{"formula": "Ga₂Co₄FeV", "sg": "R3̄m, No. 166", "xc": "r²SCAN + SOC", "anisotropy constant K [MJ/m³]": -0.44, "MAE [meV per magnetic atom]": -0.051}
{"formula": "Cr₂TiB₄", "sg": "Immm, No. 71", "xc": "r²SCAN + SOC", "anisotropy constant K [MJ/m³]": 0.12, "MAE [meV per magnetic atom]": 0.022}
{"formula": "CrRh", "sg": "C2/m", "xc": "r²SCAN + SOC", "anisotropy constant K [MJ/m³]": 1.42, "MAE [meV per magnetic atom]": 0.24}
{"formula": "Pd₅CoFe₆", "sg": "Immm, No. 71", "xc": "r²SCAN + SOC", "anisotropy constant K [MJ/m³]": 0.53, "MAE [meV per magnetic atom]": 0.076, "μ₀H_a [T]": 0.83, "magnetic hardness parameter κ": 0.51, "theoretical maximum energy product [kJ/m³]": 517}
{"formula": "NiIr", "sg": "C2/m", "xc": "r²SCAN + SOC", "anisotropy constant K [MJ/m³]": 4.12, "MAE [meV per magnetic atom]": 0.64}
{"formula": "Pd₃Ni", "sg": "I4/mmm, No. 139", "xc": "r²SCAN + SOC", "anisotropy constant K [MJ/m³]": 0.46, "MAE [meV per magnetic atom]": 0.16, "μ₀H_a [T]": 2.8, "magnetic hardness parameter κ": 1.88, "theoretical maximum energy product [kJ/m³]": 32}
{"formula": "FeNb₆As₂", "sg": "P6̄2m, No. 189", "xc": "r²SCAN + SOC", "anisotropy constant K [MJ/m³]": 0.17, "MAE [meV per magnetic atom]": 0.16}
{"formula": "Al₅Co₄Fe", "sg": "P4/mmm, No. 123", "xc": "r²SCAN + SOC", "anisotropy constant K [MJ/m³]": -0.053, "MAE [meV per magnetic atom]": -0.0076}
{"formula": "VGaF₄", "sg": "C2/c, No. 15", "xc": "r²SCAN + SOC", "anisotropy constant K [MJ/m³]": 0.099, "MAE [meV per magnetic atom]": 0.051, "μ₀H_a [T]": 0.88, "magnetic hardness parameter κ": 1.25, "theoretical maximum energy product [kJ/m³]": 16}
{"formula": "Ir₄CoLa₂As₃", "sg": "P4̄m2, No. 115", "xc": "r²SCAN + SOC", "anisotropy constant K [MJ/m³]": 1.23, "MAE [meV per magnetic atom]": 1.4}
{"formula": "C14 Be₂Fe", "xc": "r²SCAN + SOC", "anisotropy constant K [MJ/m³]": -0.23, "MAE [meV per magnetic atom]": -0.038}
{"formula": "ScHfFeIr", "sg": "F-43m", "xc": "r²SCAN + SOC", "anisotropy constant K [MJ/m³]": -8.11, "MAE [meV per magnetic atom]": -3.3}